First-principles data

GaAl4N2P3 in I-4m2, No. 119, -1.6% biaxial strain in the (001) plane by PET-OMat-S (machine-learned potential) => frequency of the lowest Γ-point optical mode (negative values denote imaginary frequencies) 88.28 cm-1
RbLiCl2 in P4/nmm, No. 129 by hybrid DFT (HSE06) => frequency of the lowest Γ-point optical mode (negative values denote imaginary frequencies) 38.65 cm-1
indium vanadate-V, +3% biaxial strain in the (001) plane, other dimensions held by DFT (PBEsol) => frequency of the lowest Γ-point optical mode (negative values denote imaginary frequencies) 64.30 cm-1, orientationally averaged electronic relative permittivity εr,∞ 6.933, zero-frequency electronic refractive index (directional average) 2.633
Fe2CoMn2Ni in P4mm, No. 99, on the lattice of Fe2CoPt2Ni by DFT (PBEsol) (remark: doubtful) => frequency of the lowest Γ-point optical mode (negative values denote imaginary frequencies) 74.73 cm-1